Computed values

Q: What does scalar-relativistic Hartree-Fock give for the Be + Bi system (two neutral atoms in free space) (state: lowest found, energy reference: free atoms) (remark: not checked against measurements; lacks spin-orbit coupling, which matters here)?
A: The pair potential V(r) at r = 0.8 Å is 132.1 eV, the pair potential V(r) at r = 0.9 Å is 85.06 eV, the pair potential V(r) at r = 1 Å is 56.39 eV, the pair potential V(r) at r = 1.1 Å is 38.41 eV, the pair potential V(r) at r = 1.2 Å is 26.72 eV and the pair potential V(r) at r = 1.3 Å is 18.87 eV.

Task: estimate the scalar-relativistic MP2 result for the Be + Be system (two neutral atoms in free space) (state: lowest found, energy reference: free atoms) (remark: not checked against measurements).
Answer: pair potential V(r) at r = 0.6 Å 42.87 eV, pair potential V(r) at r = 0.7 Å 29.36 eV, pair potential V(r) at r = 0.8 Å 21.40 eV, pair potential V(r) at r = 0.9 Å 16.08 eV, pair potential V(r) at r = 1 Å 12.11 eV and pair potential V(r) at r = 1.1 Å 9.000 eV

Task: estimate the scalar-relativistic r²SCAN result for the S + In system (two neutral atoms in free space) (state: lowest found, energy reference: free atoms) (remark: not checked against measurements).
Answer: pair potential V(r) at r = 0.25 Å 8329.6 eV, pair potential V(r) at r = 0.3 Å 5557.5 eV, pair potential V(r) at r = 0.35 Å 3835.4 eV, pair potential V(r) at r = 0.4 Å 2686.9 eV, pair potential V(r) at r = 0.5 Å 1435.3 eV and pair potential V(r) at r = 0.6 Å 842.6 eV

Task: estimate the scalar-relativistic r²SCAN result for an isolated pair of neutral N and Mn atoms (lowest electronic state found, relative to the separate atoms) (remark: not checked against measurements).
Answer: pair potential V(r) at r = 0.9 Å 29.86 eV, pair potential V(r) at r = 1 Å 15.38 eV, pair potential V(r) at r = 1.1 Å 6.951 eV, pair potential V(r) at r = 1.2 Å 2.053 eV, pair potential V(r) at r = 1.3 Å -0.593 eV and pair potential V(r) at r = 1.4 Å -1.957 eV

Q: What does scalar-relativistic ωB97M-V give for the P + Cu system (two neutral atoms in free space) (state: lowest found, energy reference: free atoms) (remark: not checked against measurements)?
A: The pair potential V(r) at r = 0.2 Å is 8292.0 eV, the pair potential V(r) at r = 0.25 Å is 5197.8 eV, the pair potential V(r) at r = 0.3 Å is 3397.1 eV, the pair potential V(r) at r = 0.35 Å is 2289.2 eV, the pair potential V(r) at r = 0.4 Å is 1585.7 eV and the pair potential V(r) at r = 0.45 Å is 1135.0 eV.

Q: What does scalar-relativistic ωB97M-V give for the S + Sn system (two neutral atoms in free space) (state: lowest found, energy reference: free atoms) (remark: not checked against measurements)?
A: The pair potential V(r) at r = 1.2 Å is 54.18 eV, the pair potential V(r) at r = 1.3 Å is 35.04 eV, the pair potential V(r) at r = 1.4 Å is 21.61 eV, the pair potential V(r) at r = 1.5 Å is 12.19 eV, the pair potential V(r) at r = 1.6 Å is 5.682 eV and the pair potential V(r) at r = 1.8 Å is -1.576 eV.

Task: estimate the scalar-relativistic MP2 result for the S + Nb system (two neutral atoms in free space) (state: lowest found, energy reference: free atoms) (remark: not checked against measurements).
Answer: pair potential V(r) at r = 0.6 Å 702.9 eV, pair potential V(r) at r = 0.7 Å 435.7 eV, pair potential V(r) at r = 0.8 Å 279.3 eV, pair potential V(r) at r = 0.9 Å 178.7 eV, pair potential V(r) at r = 1 Å 112.7 eV and pair potential V(r) at r = 1.1 Å 71.03 eV

Task: estimate the scalar-relativistic ωB97M-V result for the Re + Au system (two neutral atoms in free space) (state: lowest found, energy reference: free atoms) (remark: not checked against measurements).
Answer: pair potential V(r) at r = 1 Å 319.4 eV

Q: What does scalar-relativistic CCSD(T) give for the Rb + Sn system (two neutral atoms in free space) (state: lowest found, energy reference: free atoms) (remark: not checked against measurements)?
A: The pair potential V(r) at r = 1.5 Å is 35.52 eV, the pair potential V(r) at r = 1.6 Å is 25.09 eV, the pair potential V(r) at r = 1.8 Å is 12.67 eV, the pair potential V(r) at r = 2 Å is 6.481 eV, the pair potential V(r) at r = 2.2 Å is 3.291 eV and the pair potential V(r) at r = 2.4 Å is 1.366 eV.

Q: What does scalar-relativistic PBE0 give for the V + Ta system (two neutral atoms in free space) (state: lowest found, energy reference: free atoms) (remark: not checked against measurements; lacks spin-orbit coupling, which matters here)?
A: The pair potential V(r) at r = 1.6 Å is 1.707 eV, the pair potential V(r) at r = 1.8 Å is -1.360 eV and the pair potential V(r) at r = 2 Å is -1.869 eV.

Q: What does scalar-relativistic CCSD(T) give for the Ne + Cl system (two neutral atoms in free space) (state: lowest found, energy reference: free atoms) (remark: not checked against measurements)?
A: The pair potential V(r) at r = 0.125 Å is 8775.3 eV, the pair potential V(r) at r = 0.15 Å is 6471.8 eV, the pair potential V(r) at r = 0.2 Å is 3814.8 eV, the pair potential V(r) at r = 0.25 Å is 2399.7 eV, the pair potential V(r) at r = 0.3 Å is 1595.1 eV and the pair potential V(r) at r = 0.4 Å is 819.8 eV.

Q: What does scalar-relativistic r²SCAN give for the Cd + Tl system (two neutral atoms in free space) (state: lowest found, energy reference: free atoms) (remark: not checked against measurements)?
A: The pair potential V(r) at r = 0.4 Å is 8535.0 eV, the pair potential V(r) at r = 0.45 Å is 5963.7 eV, the pair potential V(r) at r = 0.5 Å is 4311.9 eV, the pair potential V(r) at r = 0.6 Å is 2418.9 eV, the pair potential V(r) at r = 0.7 Å is 1401.9 eV and the pair potential V(r) at r = 0.8 Å is 834.8 eV.

Q: What does scalar-relativistic ωB97M-V give for the B + Cl system (two neutral atoms in free space) (state: lowest found, energy reference: free atoms) (remark: not checked against measurements)?
A: The pair potential V(r) at r = 0.7 Å is 102.1 eV, the pair potential V(r) at r = 0.8 Å is 64.36 eV, the pair potential V(r) at r = 0.9 Å is 37.88 eV, the pair potential V(r) at r = 1 Å is 20.48 eV, the pair potential V(r) at r = 1.1 Å is 9.530 eV and the pair potential V(r) at r = 1.2 Å is 2.828 eV.

Task: estimate the scalar-relativistic Hartree-Fock result for the Ge + Br system (two neutral atoms in free space) (state: lowest found, energy reference: free atoms) (remark: not checked against measurements).
Answer: pair potential V(r) at r = 1.2 Å 55.35 eV, pair potential V(r) at r = 1.3 Å 36.29 eV, pair potential V(r) at r = 1.4 Å 23.29 eV, pair potential V(r) at r = 1.5 Å 14.41 eV, pair potential V(r) at r = 1.6 Å 8.380 eV and pair potential V(r) at r = 1.8 Å 1.656 eV

Q: What does scalar-relativistic MP2 give for an isolated pair of neutral Cr and La atoms (lowest electronic state found, relative to the separate atoms) (remark: not checked against measurements)?
A: The pair potential V(r) at r = 2.2 Å is 0.133 eV.

Task: estimate the scalar-relativistic PBE0 result for the Ar + Sn system (two neutral atoms in free space) (state: lowest found, energy reference: free atoms) (remark: not checked against measurements).
Answer: pair potential V(r) at r = 2 Å 3.548 eV, pair potential V(r) at r = 2.2 Å 1.640 eV, pair potential V(r) at r = 2.4 Å 0.726 eV, pair potential V(r) at r = 2.6 Å 0.294 eV, pair potential V(r) at r = 2.8 Å 0.096 eV and pair potential V(r) at r = 3 Å 0.012 eV

Q: What does scalar-relativistic Hartree-Fock give for the Fe + Tl system (two neutral atoms in free space) (state: lowest found, energy reference: free atoms) (remark: not checked against measurements; lacks spin-orbit coupling, which matters here)?
A: The pair potential V(r) at r = 1.6 Å is 18.15 eV, the pair potential V(r) at r = 1.8 Å is 8.511 eV, the pair potential V(r) at r = 2 Å is 4.100 eV, the pair potential V(r) at r = 2.2 Å is 2.034 eV and the pair potential V(r) at r = 2.4 Å is 0.874 eV.

Task: estimate the scalar-relativistic PBE0 result for the P + Sn system (two neutral atoms in free space) (state: lowest found, energy reference: free atoms) (remark: not checked against measurements).
Answer: pair potential V(r) at r = 0.25 Å 7999.2 eV, pair potential V(r) at r = 0.3 Å 5335.6 eV, pair potential V(r) at r = 0.35 Å 3693.5 eV, pair potential V(r) at r = 0.4 Å 2595.0 eV, pair potential V(r) at r = 0.45 Å 1872.7 eV and pair potential V(r) at r = 0.5 Å 1386.9 eV

Q: What does scalar-relativistic ωB97M-V give for an isolated pair of neutral Ne and Co atoms (lowest electronic state found, relative to the separate atoms) (remark: not checked against measurements)?
A: The pair potential V(r) at r = 1.6 Å is 2.920 eV, the pair potential V(r) at r = 1.8 Å is 1.459 eV, the pair potential V(r) at r = 2 Å is 0.844 eV, the pair potential V(r) at r = 2.2 Å is 0.515 eV, the pair potential V(r) at r = 2.4 Å is 0.307 eV and the pair potential V(r) at r = 2.6 Å is 0.175 eV.

Task: estimate the scalar-relativistic ωB97M-V result for an isolated pair of neutral Sc and Bi atoms (lowest electronic state found, relative to the separate atoms) (remark: not checked against measurements).
Answer: pair potential V(r) at r = 0.7 Å 777.5 eV, pair potential V(r) at r = 0.8 Å 476.2 eV, pair potential V(r) at r = 0.9 Å 304.9 eV and pair potential V(r) at r = 1 Å 202.0 eV

Q: What does scalar-relativistic LDA give for the Br + Cs system (two neutral atoms in free space) (state: lowest found, energy reference: free atoms) (remark: not checked against measurements)?
A: The pair potential V(r) at r = 0.7 Å is 945.0 eV, the pair potential V(r) at r = 0.8 Å is 574.5 eV, the pair potential V(r) at r = 0.9 Å is 363.8 eV, the pair potential V(r) at r = 1 Å is 240.9 eV, the pair potential V(r) at r = 1.1 Å is 164.4 eV and the pair potential V(r) at r = 1.2 Å is 114.0 eV.

Q: What does scalar-relativistic r²SCAN give for the Fe + Ir system (two neutral atoms in free space) (state: lowest found, energy reference: free atoms) (remark: not checked against measurements; lacks spin-orbit coupling, which matters here)?
A: The pair potential V(r) at r = 1.6 Å is 2.645 eV, the pair potential V(r) at r = 1.8 Å is -2.004 eV and the pair potential V(r) at r = 2 Å is -3.298 eV.

Task: estimate the scalar-relativistic PBE0 result for the Ge + Re system (two neutral atoms in free space) (state: lowest found, energy reference: free atoms) (remark: not checked against measurements).
Answer: pair potential V(r) at r = 0.35 Å 8283.5 eV, pair potential V(r) at r = 0.4 Å 5624.3 eV, pair potential V(r) at r = 0.45 Å 3954.3 eV, pair potential V(r) at r = 0.5 Å 2842.7 eV, pair potential V(r) at r = 0.6 Å 1493.2 eV and pair potential V(r) at r = 0.7 Å 817.5 eV

Q: What does scalar-relativistic LDA give for the La + Hg system (two neutral atoms in free space) (state: lowest found, energy reference: free atoms) (remark: not checked against measurements)?
A: The pair potential V(r) at r = 0.9 Å is 564.3 eV, the pair potential V(r) at r = 1 Å is 352.2 eV, the pair potential V(r) at r = 1.1 Å is 222.7 eV, the pair potential V(r) at r = 1.2 Å is 143.4 eV, the pair potential V(r) at r = 1.3 Å is 93.93 eV and the pair potential V(r) at r = 1.4 Å is 62.45 eV.

Q: What does scalar-relativistic LDA give for the C + I system (two neutral atoms in free space) (state: lowest found, energy reference: free atoms) (remark: not checked against measurements)?
A: The pair potential V(r) at r = 0.5 Å is 687.7 eV, the pair potential V(r) at r = 0.6 Å is 394.6 eV, the pair potential V(r) at r = 0.7 Å is 237.1 eV, the pair potential V(r) at r = 0.8 Å is 149.7 eV, the pair potential V(r) at r = 0.9 Å is 97.02 eV and the pair potential V(r) at r = 1 Å is 62.92 eV.

Q: What does scalar-relativistic LDA give for the Y + Mo system (two neutral atoms in free space) (state: lowest found, energy reference: free atoms) (remark: not checked against measurements)?
A: The pair potential V(r) at r = 0.3 Å is 9959.7 eV, the pair potential V(r) at r = 0.35 Å is 6701.1 eV, the pair potential V(r) at r = 0.4 Å is 4759.0 eV, the pair potential V(r) at r = 0.45 Å is 3378.1 eV, the pair potential V(r) at r = 0.5 Å is 2411.9 eV and the pair potential V(r) at r = 0.6 Å is 1332.8 eV.

Task: estimate the scalar-relativistic ωB97M-V result for the O + In system (two neutral atoms in free space) (state: lowest found, energy reference: free atoms) (remark: not checked against measurements).
Answer: pair potential V(r) at r = 0.2 Å 7381.7 eV, pair potential V(r) at r = 0.25 Å 4563.6 eV, pair potential V(r) at r = 0.3 Å 2984.9 eV, pair potential V(r) at r = 0.35 Å 2060.0 eV, pair potential V(r) at r = 0.4 Å 1482.5 eV and pair potential V(r) at r = 0.45 Å 1087.4 eV

Q: What does scalar-relativistic PBE0 give for the Li + Br system (two neutral atoms in free space) (state: lowest found, energy reference: free atoms) (remark: not checked against measurements)?
A: The pair potential V(r) at r = 0.35 Å is 637.7 eV, the pair potential V(r) at r = 0.4 Å is 470.3 eV, the pair potential V(r) at r = 0.45 Å is 350.7 eV, the pair potential V(r) at r = 0.5 Å is 262.6 eV, the pair potential V(r) at r = 0.6 Å is 150.9 eV and the pair potential V(r) at r = 0.7 Å is 91.31 eV.

Task: estimate the scalar-relativistic CCSD(T) result for the K + Re system (two neutral atoms in free space) (state: lowest found, energy reference: free atoms) (remark: not checked against measurements; lacks spin-orbit coupling, which matters here).
Answer: pair potential V(r) at r = 1.6 Å 12.60 eV, pair potential V(r) at r = 1.8 Å 6.148 eV, pair potential V(r) at r = 2 Å 3.545 eV and pair potential V(r) at r = 2.2 Å 1.982 eV

Q: What does scalar-relativistic r²SCAN give for the Ga + Rh system (two neutral atoms in free space) (state: lowest found, energy reference: free atoms) (remark: not checked against measurements)?
A: The pair potential V(r) at r = 0.7 Å is 623.8 eV, the pair potential V(r) at r = 0.8 Å is 375.0 eV, the pair potential V(r) at r = 0.9 Å is 233.7 eV, the pair potential V(r) at r = 1 Å is 147.1 eV, the pair potential V(r) at r = 1.1 Å is 92.56 eV and the pair potential V(r) at r = 1.2 Å is 57.44 eV.

Task: estimate the scalar-relativistic PBE0 result for the Sr + I system (two neutral atoms in free space) (state: lowest found, energy reference: free atoms) (remark: not checked against measurements).
Answer: pair potential V(r) at r = 0.8 Å 613.1 eV, pair potential V(r) at r = 0.9 Å 390.2 eV, pair potential V(r) at r = 1 Å 260.3 eV, pair potential V(r) at r = 1.1 Å 179.3 eV, pair potential V(r) at r = 1.2 Å 125.0 eV and pair potential V(r) at r = 1.3 Å 87.95 eV

Q: What does scalar-relativistic r²SCAN give for the Sn + Cs system (two neutral atoms in free space) (state: lowest found, energy reference: free atoms) (remark: not checked against measurements)?
A: The pair potential V(r) at r = 1.4 Å is 68.71 eV, the pair potential V(r) at r = 1.5 Å is 48.62 eV, the pair potential V(r) at r = 1.6 Å is 34.46 eV, the pair potential V(r) at r = 1.8 Å is 17.16 eV, the pair potential V(r) at r = 2 Å is 8.340 eV and the pair potential V(r) at r = 2.2 Å is 3.834 eV.